Computed values

When thermal ALD of Ir on Ir(111) from Ir(C2H4)2(acac), then O2, then CH3OH (doses: 10 Pa for 2 s then 100 Pa for 10 s then 100 Pa for 10 s, with 5 s purges, acac: acetylacetonate) is calculated with a mean-field microkinetic model on optB88-vdW//rev-vdW-DF2 (worse than guessing on published processes) (remark: this model missed its lab check; depends on steps whose barriers are unknown; the model has no sink for the precursor's carbon, so any that stays limits growth; no growth of Ir, with solid C favoured; that may be false, as this functional puts deposition too far uphill; not yet steady), the net GPC (Ir, 100 °C) is 0.00 atoms/nm².